First-principles data

When a surface Rh atom (bonded to H and 9 Rh; level with the adsorbate-free surface's top heavy atom; one of 4 alike) beside reacted H2Se (split into Se (on Rh) and 2 × H (on Rh)) on clean (111) surface of rhodium (θ = 1.01 nm⁻²) is calculated with r²SCAN ΔSCF on r²SCAN+rVV10 geometries (remark: its lab check passed, but had no case like this; other products may be lower), the BE(Rh 3d5/2) relative to the Fermi edge with single-line experimental calibration is 306.82 eV, the rhodium 3d5/2 core-electron binding energy shift (ΔCEBE) from the same level in the substrate is -0.40 eV, the Rh 3d5/2 XPS shift due to initial-state effects, measured from the substrate's own peak is -0.45 eV and the final-state (screening) contribution to the Rh 3d5/2 binding energy shift from the substrate line is 0.05 eV.